Computed values

Na3N (P6/mmm)
functional: DFT-r2SCAN
imaginary dielectric function ε_2 (interband only) at 3 eV: 8.0
imaginary dielectric function ε_2 (interband only) at 5 eV: 1.4

C12H13N3O4 (Cc)
functional: r²SCAN+rVV10 shifted to the HSE06 gap
long-wavelength refractive index: 1.75
electronic contribution to the dielectric constant: 3.08
refractive index at 589 nm: 1.80
optical anisotropy Δn in the long-wavelength limit: 0.244
birefringence at 589 nm: 0.276
constringence: 21

orthorhombic RbPO2F2 (No. 62)
functional: r²SCAN shifted to the HSE06 gap
long-wavelength refractive index: 1.45
electronic contribution to the dielectric constant: 2.11
refractive index at 589 nm: 1.46
optical anisotropy Δn in the long-wavelength limit: 0.049
birefringence at 589 nm: 0.051
constringence: 93

orthorhombic Li2La2Ge3 (No. 63)
functional: DFT-r2SCAN
heat of formation: -0.81 eV atom⁻¹

Zr3Zn11 (Immm)
functional: DFT-r2SCAN
d_NN(Zn–Zn): 2.40 angstrom
shortest Zr–Zn distance: 2.91 angstrom

monoclinic CsPt2B2 (No. 12)
functional: DFT-r2SCAN
intensity reflection coefficient at 450 nm: 25 %
intensity reflection coefficient at 550 nm: 20 %
intensity reflection coefficient at 633 nm: 17 %
intensity reflection coefficient at 650 nm: 17 %

orthorhombic Sr2Cu3Ga (No. 69)
functional: DFT-r2SCAN
imaginary dielectric function ε_2 (interband only) at 0.5 eV: 90
imaginary dielectric function ε_2 (interband only) at 0.75 eV: 43
imaginary dielectric function ε_2 (interband only) at 1 eV: 25
imaginary dielectric function ε_2 (interband only) at 1.25 eV: 22
imaginary dielectric function ε_2 (interband only) at 1.5 eV: 23
imaginary dielectric function ε_2 (interband only) at 2 eV: 7.8

congolite (Fe3B7O13Cl)
functional: r²SCAN+U
B/G: 1.66
longitudinal speed of sound: 8.60 km s⁻¹
transverse speed of sound: 4.97 km s⁻¹
average elastic wave velocity v_m: 5.52 km s⁻¹
characteristic Debye temperature Θ: 777 K
glass limit of κ_lat: 2.3 W m-1 K-1

Ba2CaMnN4 (Pbca)
functional: DFT-HSE06
calculated band gap E_g: 1.20 eV

MgCdBr4 (R-3m)
functional: r²SCAN+rVV10
4d-projected electron count per Cd site in the occupied bands: 10
barycentre of the filled part of the Cd 4d band referenced to the valence band edge E_v: -7.00 eV
4p-projected electron count per Br site in the occupied bands: 5.6
barycentre of the filled part of the Br 4p band referenced to the valence band edge E_v: -1.53 eV

orthorhombic ScZr2Fe (No. 71)
functional: DFT-r2SCAN
bulk modulus K: 90 GPa

orthorhombic Ti4C2As (No. 63)
functional: DFT-r2SCAN
G: 120 GPa
Young's modulus of elasticity: 297 GPa
negative ratio of transverse to axial strain: 0.24
crystallographic density D_x: 5.37 g/cm³
B: 189 GPa
universal anisotropy index A^U: 0.33